Simulation summary

## CNb2SSe (P3m1, #156)
r2SCAN+rVV10 results
lattice strain on going from bulk to free-standing monolayer: 0.0 %
bulk layer spacing d: 8.86 Å
nearest atom-pair distance across the interlayer gap: 3.64 Å

## BaCuPdSr (R3m, #160)
r2SCAN+rVV10 results
lattice strain on going from bulk to free-standing monolayer: 0.5 %
bulk layer spacing d: 8.00 Å
nearest atom-pair distance across the interlayer gap: 4.75 Å